* K₂O₆SnTa (space group Fm3̄m), neutral oxygen self-interstitial (Oᵢ), calculated in a cell of 30 atoms: DFT-PBEsol (remark: doubtful: the average over energy may be far from the value at the Fermi level itself, and can even change the other way) near-Fermi-level density of states (DOS, window half-width ≈ 0.4 eV) 0.528 states/eV per atom
* ordered Sn₀.₁₂₅Si₀.₃₇₅Ge₀.₅ (space group Fmm2), neutral tin-on-germanium antisite (SnGe) (site 4 of 4), calculated in a cell of 32 atoms: MS1 calculated largest eigenvalue gap in the neighborhood of the Fermi level 0.836 eV, calculated energy gap between occupied and unoccupied states 0.836 eV
* C₃Hf₂Nb (space group P3̄m1), (101̄0)-oriented surface, 5.6 Å thick film: r²SCAN+SOC work function Φ 3.7 eV
* PdAu2Sn2 (space group C2/c), (001) surface, 6.6 Å film: hybrid DFT (HSE06) calculated band gap 0.0 eV